Calculated properties

transition-state theory on optB88-vdW//r2SCAN+rVV10 predicts that bis(ethylcyclopentadienyl)ruthenium adsorbed on a full inhibitor layer of (3-aminopropyl)triethoxysilane (bound by APTES + H* → SiC7H18NO2* + C2H6O; 1.4 per nm²) on amorphous SiO2 with 4.1 OH per 100 Å² of surface (1.45 nm² surface unit cell) (remark: not checked against measurements; one patch of a glass that a learned potential made; the slab has a lower form; with estimated vibrations) has an Arrhenius activation energy E_a,des for desorption of the intact molecule, T = 250 °C of 1.01 eV, a 150 °C rate constant for desorption as the intact molecule, as log10(k/s⁻¹) of 6.2, a 250 °C rate constant for desorption as the intact molecule, as log10(k/s⁻¹) of 8.5 and a 350 °C rate constant for desorption as the intact molecule, as log10(k/s⁻¹) of 10.1.